Computed values

Formula	Symmetry	Theory	Formation energy per atom [eV atom⁻¹]
TlMgSb	P4/nmm	DFT (PBEsol)	-0.2
Pt₂Ti₂GeSi	P-4m2	PET-OMAD-S (machine-learned potential)	-0.9